Simulation summary

Compound  Symmetry  System  Theory  Remark  Result
Si (001) (2×1 phase, H-capped elsewhere)  -  band of the rock of CH3 bonded to Si (mixed with the wag of SiH2 bonded to C and Ge; the higher in wavenumber of 2 such; 2 modes per cell) at the reacting site after the step SiH3CH3(g) → SiH2CH3* + H* (at the two atoms of one dimer (bare Ge and bare Ge)), lateral cell size 2.4 nm²  r2SCAN+rVV10  not checked against measurements; the product may have lower forms  infrared intensity (per cell, field normal to the surface) 110 km/mol
HfO2/SiO2 on Si0.5Ge0.5(001) strained to Si  -  Si dangling bond (backed by one Ge, one O and one Si) with P in place of the Si (charge 0; 0.5 Å into the Si0.5Ge0.5 from the Si0.5Ge0.5/SiO2 interface at the channel's upper face; nearest its centre are P at 0.0 Å, O at 1.7 Å and Si at 2.3 Å) in a stack  PBEsol on HSE06 geometries  atoms' shifts narrowly missed their lab check; one small model of the interface; the alloy is an ordered stand-in  initial-state Si 2p binding-energy shift caused by the defect (one atom 3.6 Å from the defect's centre) -0.05 eV; initial-state Si 2p binding-energy shift caused by the defect (mean over 2 atoms 3.7 Å from the defect's centre) 0.01 eV; initial-state Si 2p binding-energy shift caused by the defect (one atom 3.8 Å from the defect's centre) -0.03 eV; initial-state O 1s binding-energy shift caused by the defect (mean over 2 atoms 3.8 Å from the defect's centre) -0.01 eV; initial-state Ge 2p binding-energy shift caused by the defect (one atom 3.8 Å from the defect's centre) 0.01 eV; initial-state Si 2p binding-energy shift caused by the defect (one atom 3.9 Å from the defect's centre, the lower in value of 2 sorts there) -0.04 eV
O vacancy near an interface of the Hf<sub>0.5</sub>Zr<sub>0.5</sub>O<sub>2</sub>/SiO<sub>2</sub>/Si(001) stack  -  depth 0.1 Å in the amorphous Hf<sub>0.5</sub>Zr<sub>0.5</sub>O<sub>2</sub>, from interface 2 (the first interface between SiO<sub>2</sub> and Hf<sub>0.5</sub>Zr<sub>0.5</sub>O<sub>2</sub>)  TASK  one site in one model; one charge is only metastable; the glass itself may hold the carrier; the same calculation in HSE06 missed its lab check  transition level above valence band of Si (0/-1) 1.05 eV
Ru  P6<sub>3</sub>/mmc, #194  periodically ordered alloy containing 1 Rh_Ru per 16 Ru lattice sites, charge-neutral Ru<sub>15</sub>Rh cell with P-6m2 symmetry, under [0001] uniaxial tensile stress, remaining stresses zero  DFT (r2SCAN)  -  strain energy (at 1% tensile strain) 2.3 meV/atom; strain energy (at 2.5% tensile strain) 14.4 meV/atom; strain energy (at 5% tensile strain) 55.3 meV/atom; strain energy (at 7.5% tensile strain) 118.6 meV/atom; strain energy (at 8.8% tensile strain) 157.0 meV/atom; strain energy (at 10% tensile strain) 198.0 meV/atom
the aqueous oxidation of the Si-Ge bond of SiF3-Ge(SiH3)3 (a cluster model of SiGe) by peracetic acid  -  3 further explicit waters, etchant at 1 mol/L, multistep oxidation  r2SCAN-D4/SMD//B3LYP-D4  this method missed its lab check  Gibbs energy of the reactant complex relative to the separated reactants (25 °C) 25.4 kJ/mol; Gibbs energy of the first transition state relative to the separated reactants (Si-O forms and H transfer, 25 °C) 22.8 kJ/mol; Gibbs energy of the first intermediate relative to the separated reactants (adduct, 25 °C) 5.1 kJ/mol; Gibbs energy of the second transition state relative to the separated reactants (Si-O forms, 25 °C) 34.5 kJ/mol; Gibbs energy of the second intermediate relative to the separated reactants (adduct, 25 °C) 3.3 kJ/mol; Gibbs energy of the third transition state relative to the separated reactants (Ge-O forms, Si-Ge breaks and O-O breaks, 25 °C) -1.0 kJ/mol
cubic CoSi<sub>2</sub>  Fm-3m, #225  vacancy-assisted lanthanum migration, substitutional on the Si site, paired with V_Si  RPBE on r2SCAN geometries  the same calculation in r2SCAN missed its lab check; a structure wasn't relaxed in its final electronic state; an upper bound  activation energy of diffusion at a fixed vacancy concentration -0.45 eV
amorphous GeSe with one added Co atom  -  in the 0 charge state, mean over the most stable site of each cell  DFT (r2SCAN)  a learned potential made the glass; an electronic state is unsure  Bader charge of Co 0.27 e; net spin moment 1 μB
monoclinic P21/c ZrO<sub>2</sub> co-doped with Sc (9.38%) and V (9.38%) on the cation sublattice  -  0 GPa, Zr<sub>26</sub>Sc<sub>3</sub>V<sub>3</sub>O<sub>64</sub> quasirandom supercell, single configuration  DFT (LDA)  not checked against measurements  energy relative to the polar Pca21 phase -30.0 meV per formula unit
hexagonal Co  P6<sub>3</sub>/mmc, #194  C bound to a monovacancy, FM, C coordinated by 5 Co  RPBE  not checked against measurements  binding energy of interstitial C to the vacancy (positive if they attract, without zero-point energy) 0.24 eV; binding energy of interstitial C to the vacancy (positive if they attract, with zero-point energy) 0.26 eV
4H polytype of SiC (P6₃mc) with beryllium substituted for 2.78% of its silicon atoms (1.3×10²¹ dopants per cm³)  -  r2SCAN cell dimensions of the dopant-free crystal, periodic neutral dopants, h site 4-fold coordinated by C, local point group 3m, spin-orbit effects excluded  LAK on r2SCAN geometries  not checked against measurements; another form is close in energy, and other methods may prefer it  magnetic moment per dopant 0.44 μB; magnetic moment on Be 0.03 μB; magnetic moment on Be's neighbors 0.18 μB
A-type La<sub>2</sub>O<sub>3</sub>  -  nitrogen dopant on an oxygen site, charge -1, at a 4-fold site of O, C3v symmetry, atom: the defect's N, with 4 La as neighbours  DFT (r2SCAN)  -  on-site force constant (stiffest axis, with all other atoms held) 12.3 eV/Å²; on-site force constant (middle axis, with all other atoms held) 12.3 eV/Å²; on-site force constant (softest axis, with all other atoms held) 9.52 eV/Å²
cubic Al  Fm-3m, #225  Zr randomly substituted for Al, N<sub>defects</sub>/N<sub>sites</sub> = 2.9/100  DFT (PBEsol)  -  root-mean-square displacement of the atoms from their lattice sites 0.04 Å; largest principal strain against the perfect crystal at equal volume (in any cell, uncertain by up to 2 points) 0.6 %
a-Ga-Zn-O (cation ratio Ga:Zn = 1:2)  -  O atom (bonded to 1 Ga and 3 Zn; 2.55 Å from the defect) at an O vacancy holding one H (charge +1; as H on metal; the missing O was bonded to 2 Ga and 1 Zn; nearest metals Zn at 1.9 Å, Ga at 2.0 Å, Ga at 2.4 Å, Zn at 3.2 Å and Ga at 3.3 Å)  DFT (r2SCAN)  not checked against measurements; a learned potential made the glass; without the cell's charged background, about 0.2 eV higher per unit of positive charge; with the core hole its sign may differ  initial-state O 1s binding-energy shift (relative to its element's mean in the defect-free film) -0.16 eV; initial-state O 1s binding-energy shift (relative to the same atom without the defect) -0.07 eV
a-In-Zn-O (cation ratio In:Zn = 2:1)  -  O atom (bonded to 4 In; 3.68 Å from the defect) at interstitial H (charge +1; as a hydroxyl; nearest metals Zn at 2.4 Å, Zn at 2.5 Å, Zn at 2.5 Å, In at 2.8 Å and Zn at 2.9 Å)  HSE06 on r2SCAN geometries  such values missed their lab check; a learned potential made the glass  quadrupole coupling C_Q of ¹⁷O 2.81 MHz
alpha-Al2O3  R-3c  La on Al's site next to interstitial Cu, in its lowest form at each charge  hybrid DFT (HSE06)  not checked against measurements  change in formation energy at a hydrostatic volume change of -1.5% (charge +1, Fermi level at the valence band top) 692 meV; change in formation energy at a hydrostatic volume change of +1.5% (charge +1, Fermi level at the valence band top) -673 meV; change in formation energy at -2% biaxial strain in the (001) plane (charge +1, Fermi level at the valence band top) 1693 meV; change in formation energy at +2% biaxial strain in the (001) plane (charge +1, Fermi level at the valence band top) -1356 meV; change in formation energy at -1% strain under uniaxial stress along [100] (charge +1, Fermi level at the valence band top) 288 meV; change in formation energy at +1% strain under uniaxial stress along [100] (charge +1, Fermi level at the valence band top) -247 meV
In<sub>2</sub>O<sub>3</sub> in the amorphous state  -  O atom (bonded to 4 In; 3.28 Å from the defect) at an O vacancy (charge 0; the missing O was bonded to 3 In; nearest metals In at 1.8 Å, In at 2.0 Å, In at 2.6 Å, In at 3.5 Å and In at 3.8 Å)  LAK on r2SCAN geometries  such values missed their lab check; a learned potential made the glass; the structure isn't a minimum in HSE06  quadrupole coupling C_Q of ¹⁷O -2.40 MHz
wurtzite GaN  -  pair made of a manganese dopant on a gallium site and a silicon dopant on a gallium site, charge +1, Cs symmetry, local vibrational mode: the 3rd highest of 8  DFT (r2SCAN)  may lie within the host's longitudinal optical band  harmonic wavenumber 774 cm-1; harmonic wavenumber (³⁰Si in place of ²⁸Si at the defect's Si) 770 cm-1
2H-MoS<sub>2</sub>  P6<sub>3</sub>/mmc, #194  pair made of a nitrogen dopant on a sulfur site and a niobium dopant on a molybdenum site, 2H polytype, at the measured lattice, charge -1, Cs symmetry, local vibrational mode: the 3rd highest of 4  hybrid DFT (HSE06)  -  harmonic wavenumber 532 cm-1
GaS multilayer of 4 layers stacked AbbA-CaaC-AccA-CbbC  -  registry given bottom first, anions in caps  DFT (LDA)  not checked against measurements  mean electrostatic potential at layer 2's atoms minus layer 1's (from the bottom) 30.1 mV; mean electrostatic potential at layer 3's atoms minus layer 2's (from the bottom) 0.0 mV; mean electrostatic potential at layer 4's atoms minus layer 3's (from the bottom) -30.1 mV
interstitial O atom near the interface of Al<sub>2</sub>O<sub>3</sub> with Al<sub>0.25</sub>Ga<sub>0.75</sub>N(0001)  -  0.9 Å into the amorphous Al2O3 from interface 1, the Ga face, (0001), of Al0.25Ga0.75N against Al2O3, bonded to 3 Al at charge +1, bonded to 3 Al at charge -2  hybrid DFT (HSE06)  one site in one model; the glass itself may hold the carrier; the defect moves or rebonds away from this site; its depth differs with its charge; this method missed its lab check  vertical level above valence band of Al0.25Ga0.75N (charge +1 to 0) 1.56 eV; relaxation energy after the vertical transition (charge +1 to 0) 1.15 eV; mass-weighted displacement ΔQ between the charge states (+1/0) 2.5 amu^½ Å
hydroxylated anatase TiO<sub>2</sub>(001) at a terminal OH coverage of 4.7 nm⁻²  -  surface Ti atom (bonded to 5 O, and to O of the adsorbate; 1.6 Å below the adsorbate-free surface's top heavy atom; Ti-O 1.69 to 2.60 Å, Ti-adsorbate O 2.02 Å) beside the adsorbed product of the step OH* + MeSO3H → O3SMe* + H2O, surface coverage 0.78 nm⁻²  HSE06 ΔSCF on r2SCAN+rVV10 geometries  its lab check passed, but had no case like this; the real surface's full reconstruction is left out; its calibration, in a metal, may not carry over; the product may have lower forms; less sure for a transition metal in a compound  core-level Ti 2p3/2 binding energy (from the vacuum level of the adsorbate-free surface, calibrated to one measured line) 463.41 eV
freestanding (111)-oriented monoclinic ZrO<sub>2</sub> (P21/c) thin film with a thickness of 6 cation layers  -  bare, 1 Si_Zr per 49 Å² cell, dopants in the surface cation layer  LDA on r2SCAN+rVV10 geometries  not checked against measurements  solution energy (taking up α-cristobalite and giving off monoclinic ZrO2) 0.242 eV per Si; change on doping in the vacuum-level step (face near the dopants minus far face) 0.31 eV
the reaction Ti(C6H6)2* → Ti(C6H6)* + C6H6* on Si-terminated C54-TiSi2(111) precovered with 8.8 Si per nm²  -  1.82 nm² cell  r2SCAN+rVV10//rev-vdW-DF2  the same calculation in rev-vdW-DF2 missed its lab check on clean surfaces' barriers; the search may have missed a lower arrangement of the layer; DFT didn't follow the whole path  activation barrier from the adsorbed reactant 0.84 eV; energy of the transition state relative to the gas-phase reactant -1.41 eV
single zinc adatom at an A-type step, with its square microfacet, on Hf(0001)  -  -  transition-state theory on r2SCAN+rVV10 with PBEsol's prefactor  this method missed its lab check on barriers; the slab's magnetism may be an artefact; the prefactor is assumed, and may be tenfold off  rate per path of descending the step by exchange (25 °C) 0.012 s⁻¹; rate per path of descending the step by exchange (100 °C) 8.9 s⁻¹; rate per path of descending the step by exchange (250 °C) 16000 s⁻¹; rate per path of descending the step by exchange (400 °C) 1e+06 s⁻¹